compound  case  method  remark  result
HfO2/SiO2 stack on Si(110)  Si dangling bond (backed by three Si, a centre of the Pb family) near the interface, distance from interface 1 0.9 Å, within Si, upper (110) face adjoining SiO2  HISS  one site in one model; the same calculation in HSE06 failed its lab check  transition level above valence band of Si (+1/0) 0.42 eV
a Si vacancy near the interface of SiO2 on Si(001) (model 3)  2.0 Å into the Si from interface 2, at a site bonded to 4 Si  HISS  one site in one model; one charge is only metastable; the defect moves or rebonds away from this site; includes a wider rearrangement of the stack; not converged with the cell's size; the same calculation in HSE06 missed its lab check  transition level above valence band of Si (+1/0) -1.39 eV; transition level above valence band of Si (0/-1) 1.80 eV; transition level above valence band of Si (0/-2) 1.83 eV; transition level above valence band of Si (-1/-2) 1.86 eV
a Si dangling bond (backed by two Si and one O) with P in place of the Si near the interface of HfO2 on Si(001)  0.5 Å into the Si from interface 1, the upper (001) face of Si against HfO2  DFT-HSE06  one site in one model; a metastable level; this method missed its lab check  transition level above valence band of Si (-1/-2) 0.78 eV
H_i in the interfacial region of Si4O5N2 on Si(001)  Δz = 2.5 Å into Si from interface 2, 2 Si bonded in the +1 state, 1 Si in the -1 state  TASK  one site in one model; a metastable level in HSE06; its depth differs with its charge; the same calculation in HSE06 missed its lab check  transition level above valence band of Si (+1/0) 0.55 eV; transition level above valence band of Si (0/-1) 0.33 eV
Si vacancy near the Si3N4/Si(001) interface  5.5 Å into the Si from interface 2, at a site bonded to 4 Si  HISS  one site in one model; one charge is only metastable; the same calculation in HSE06 missed its lab check  transition level above valence band of Si (-1/-2) 1.66 eV
•Si≡Si3 defect near the Al2O3/Si(001) interface  depth 0.6 Å in the Si, lower (001) face against Al2O3, interface 2  TASK  one site in one model; one charge is only metastable; the same calculation in HSE06 failed its lab check  transition level above valence band of Si (+1/0) -0.40 eV
near-interface Si dangling bond (back bonds: 2 Si, 1 O) in a Hf0.5Zr0.5O2/SiO2/Si(001) stack  depth 0.5 Å in the Si, lower (001) face against SiO2, interface 4  HISS  one site in one model; the same calculation in HSE06 failed its lab check  transition level above valence band of Si (+1/0) 0.36 eV
•Si≡Si3 defect near the Si2N2O/Si(001) interface  1.0 Å deep in Si, measured from interface 2  TASK  one site in one model; one charge is only metastable; the same calculation in HSE06 failed its lab check  transition level above valence band of Si (+1/0) -0.29 eV